First-principles data

According to HISS, a substitutional chlorine impurity (Cl_O) in amorphous In-Ga-Zn-O of composition In:Ga:Zn = 1:3:6 (original O-site coordination: 1 Ga + 3 Zn at 1.84, 1.99, 2.01 and 2.07 Å, respectively) (remark: a learned potential made the glass; not checked against measurements; one site in one model) has a reaction energy for filling the oxygen vacancy with ½Cl$_2$ (charge state 0 → +1, Fermi level at the CBM, negative if favorable) of -2.05 eV and a reaction energy for filling the oxygen vacancy with ½Cl$_2$ (charge state +2 → +1, Fermi level at the CBM, negative if favorable) of -2.75 eV.
At the r2SCAN+rVV10 level, HCOOH/Ru(0001), clean surface (adsorbed as the whole molecule, 0.99 per square nanometre) (remark: at best metastable, as a reacted form is lower in r2SCAN+rVV10) shows a surface deformation energy of 0.05 eV, an energy cost of distorting the adsorbate from its free geometry to its adsorbed geometry of 0.12 eV, an interaction energy (E$_{int}$) of the distorted fragments, adsorbate and surface of -1.18 eV, a non-local dispersion part of the adsorption energy of -0.26 eV, a change in zero-point energy upon adsorption of 0.01 eV and a maximum adsorbate vibrational wavenumber (harmonic approximation) of 3091 cm-1.
According to HSE06 on r2SCAN geometries, an In atom (bonded to 4 O; 3.23 Å from the defect) at interstitial H (charge -1; as H on metal; nearest metals Zn at 1.8 Å, Zn at 2.0 Å, Ga at 2.0 Å, Ga at 2.8 Å and Zn at 3.1 Å) in melt-quenched amorphous InGaZnO$_4$ (quench rate 3 K/ps) (remark: such values missed their lab check, which had only other elements; a learned potential made the glass; usually not the lowest form at this charge) has a ¹¹⁵In quadrupole coupling C_Q (eQV_zz/h) of -436 MHz.
According to r2SCAN+rVV10, tetragonal (P42/nmc) Hf$_{0.5}$Zr$_{0.5}$O$_2$ doped with 12.5 at.% Ti (cation basis) (film constrained in plane to the (001) net of the polar phase, biaxially strained by 0%, own lowest-energy orientation, alloy modeled by one Hf$_{14}$Zr$_{14}$Ti$_4$O$_{64}$ SQS) (remark: the tetragonal cell is distorted, and is tetragonal only on average) has a cell volume per cation of 33.08 Å3 and a σ$_∥$ (mean in-plane stress, tensile positive) of -2.6 GPa.
At the r2SCAN-D4//ωB97X-D3(BJ) level, the gas-phase dissociative ionization e⁻ + CuCp(CO) → Cu(CO) + Cp⁺ + 2 e⁻ (remark: not checked against measurements) shows a thermochemical onset at 0 K of 12.08 eV.
At the PBE0-D3(BJ)//ωB97X-D3(BJ) level, the gas-phase ion-pair formation e⁻ + C5F12 → n-C4F9⁻ + CF3⁺ + e⁻ (parent molecule: perfluoropentane) (remark: not checked against measurements) shows a thermochemical onset at 0 K of 10.83 eV.
According to B2GP-PLYP-D3(BJ)//ωB97X-D3(BJ), the gas-phase dissociative electron attachment e⁻ + Te(SiMe3)Cl → TeCl + SiMe3⁻ (remark: not checked against measurements) has a thermochemical onset at 0 K of 2.12 eV.
According to r2SCAN ΔSCF, a defect pair of a hydrogen interstitial and an oxygen self-interstitial in α-aluminum(III) oxide in R$\bar{3}$c (charge -1, atom: O with 4 Al at 1.82 to 1.99 Å and 3 O at 2.08 to 2.23 Å, part of the defect) (remark: such values missed their lab check) has an O 1s binding energy shift with respect to the pristine bulk of -1.91 eV, an O 1s initial-state CLS vs. defect-free bulk of -1.98 eV and a ΔE$_B$(O 1s) due to final-state effects (vs. the pristine host) of 0.07 eV.
At the transition-state theory on ωB97M-V//r2SCAN+rVV10 level, the reaction CHO2* + H2 → HCOOH + H* at a full inhibitor layer of HCOOH (bound by HCOOH + OH* → CHO2* + H2O; 4.1 per nm²) on amorphous SiO$_2$ with 4.1 OH per 100 Å² of surface (lateral cell area 1.45 nm², under 10 Pa of gas) (remark: r2SCAN+rVV10 missed its lab check on layers' densities and losses; one patch of a glass that a learned potential made; the loss may only thin the layer; the slab has a lower form) shows a log10(net TOF / s⁻¹) at 150 °C, without competing reactions of -13.4, a log10(net TOF / s⁻¹) at 250 °C, without competing reactions of -10.5, a log10(net TOF / s⁻¹) at 350 °C, without competing reactions of -8.6 and a log10(net TOF / s⁻¹) at 450 °C, without competing reactions of -7.1.
At the binary-encounter-Bethe (BEB) theory on Hartree-Fock orbitals with an ωB97M-V threshold level, gaseous SbBr (name: antimony monobromide) (remark: not checked against measurements) shows a maximum total EI cross section of 9.26 Å² and an electron kinetic energy at the ionisation cross-section peak (E$_{peak}$) of 52 eV.
According to DFT (LDA), anatase TiO2 with 1 Ge for Ti in 8 formula units (stress-free, space group P-42m, the ideal anatase cell's axes a ≤ b, single domain at 0 K and fixed strain) (remark: the same calculation in r2SCAN+rVV10 missed its lab check) has an isotropic average of the static dielectric tensor of 34.6, an a-axis static dielectric constant of 40.0, a b-axis static k value of 40.0 and a zero-frequency relative permittivity for E ∥ c of 23.9.
According to DD-PBE0, an O vacancy holding two H in amorphous In-Ga oxide (In:Ga = 3:1) (remark: a learned potential made the glass; not checked against measurements) has a site-to-site standard deviation of the +2/0 thermodynamic transition level of 0.16 eV and a transition energy E(+2/0), standard deviation over sites, after any downhill jump in each charge state of 0.14 eV.